| formula | symmetry | case | method | lattice constant a [Å] | lattice constant c [Å] | density [g/cm³] | mean distance to the nearest neighbour [Å] | expt. |
|---|---|---|---|---|---|---|---|---|
| GaMnGe | P4/nmm, tetragonal | NSP calculation | DFT-r2SCAN | 3.982 | 5.493 | 7.523 | 2.469 | GaMnGe (Cu2Sb type, P4/nmm): a = 3.963, c = 5.895 Å |